With TM, we obtain for In substituting for Zn (site 1 of 3) in Ba2PdZn4Ge3 [C222] (1 in 12) (remark: doubtful: it includes the strain energy of another functional's geometry) an energy of substitution of 0.0 eV.
Calculations on the (001) surface of CaGa2Sn [Pnma] (11.3 Å film) with r2SCAN yield a WF of 4.2 eV.
With HISS, we obtain for NiBiO4 [I41md] a net magnetic moment μ of 0.2 μ_B/atom.
Calculations on Pd2P [Fm-3m] with HISS yield a DOS within ~0.4 eV of E<sub>F</sub> of 0.512 states/eV per atom.
Calculations on a (111)-oriented O1 Sn2 Ti6 surface [Fm-3m] (d<sub>slab</sub> = 19.1 Å) with BEEF-vdW yield a WF of 4.4 eV.
With HSE06, we obtain for the (001) surface of CeAgSi2 [Cmcm] (6.2 Å film) a calculated E<sub>g</sub> of 0.0 eV.
Calculations on Sc substituting for Pb in potassium metaplumbate [Cmc2<sub>1</sub>] (1 out of 6) with HSE06 yield a calculated maximum gap around the Fermi energy of 1.657 eV, a calculated ε(lowest unoccupied) − ε(highest occupied) of 1.657 eV, a M<sub>tot</sub> per cell of 1 Bohr magnetons and a largest atomic spin magnetic moment of 0.838 Bohr magnetons.
Calculations on the (110) surface of MgZrZn2 [Fm-3m] (11.5 Å film) with AM05 (remark: doubtful: it includes the strain energy of another functional's geometry) yield a surface energy per unit area of 1.5 J/m².